Simulation summary

We ran r²SCAN on tetragonal Pd4Au3Ga (space group No. 139) and found that its bare plasma frequency ωpl is 4.14 eV, its vF,rms is 7.83 ×10⁵ m/s, its ρλ is 24.2 ×10⁻¹⁶ Ω m², its minimum plasma energy ħω_p is 4.05 eV, its ħω_p (max) is 4.29 eV and its product of bulk resistivity and mean free path (ρ0λ) along the optimal axis is 23.2 ×10⁻¹⁶ Ω m².